First-principles data

Formula	Symmetry	System	Theory	Result
In₄GaPAs₄	No. 160	(0001) in-plane biaxial strain of +4.5%, no out-of-plane cell relaxation	PET-OMat-S (machine-learned potential)	softest optical mode frequency at q = 0 (negative if unstable) 34.01 cm⁻¹
Ir3PtCu4	P4/mmm	-	DFT (PBEsol)	formation enthalpy 0.19 eV atom⁻¹